Computed values

GGA-PBEsol predicts that GeTaCSn (Pmm2) has a density of states N(E) averaged over approximately E_F ± 0.2 eV of 0.571 states/eV per atom and a mean Fermi velocity ⟨v_F⟩ of 4.614 10⁵ m/s.
GGA-PBEsol gives InCu3O2 (R-3m) ((0001) biaxial strain, ε = +1.6%) a density of states N(E) averaged over approximately E_F ± 0.2 eV of 0.068 states/eV per atom, an energy difference ΔE with respect to the unstrained lattice of 0.959 meV atom⁻¹ and a mean biaxial stress (tension positive) of 0.757 GPa.
GGA-PBEsol gives SrHg4S5 (R-3m) a density of states N(E) averaged over approximately E_F ± 0.2 eV of 0.308 states/eV per atom.
GGA-PBEsol gives CuVSSe (Pmm2) (+1% biaxial strain in the (001) plane, other dimensions held) a density of states N(E) averaged over approximately E_F ± 0.2 eV of 0.412 states/eV per atom, a mean Fermi velocity ⟨v_F⟩ of 2.529 10⁵ m/s, a spin polarization near E_F of 99.91 %, a highest spin moment of any atom of 1.834 Bohr magnetons, an energy difference ΔE with respect to the unstrained lattice of 2.035 meV atom⁻¹ and a mean biaxial stress (tension positive) of 1.761 GPa.
GGA-PBEsol predicts that WZrSe3Te (P3m1) has a density of states N(E) averaged over approximately E_F ± 0.2 eV of 0.339 states/eV per atom.
r2SCAN+rVV10 predicts that CdIn2GeO6 (P-6m2) (at a pressure of 5 GPa) has a density of states N(E) averaged over approximately E_F ± 0.2 eV of 0.073 states/eV per atom.
r2SCAN+SOC gives TiMoTe4 (P-6m2) ((0001) biaxial strain, ε = +2.4%) a density of states N(E) averaged over approximately E_F ± 0.2 eV of 0.263 states/eV per atom.
WC gives MoRu4 (P-6m2) ((0001) biaxial strain, ε = +2%) a density of states N(E) averaged over approximately E_F ± 0.2 eV of 0.958 states/eV per atom.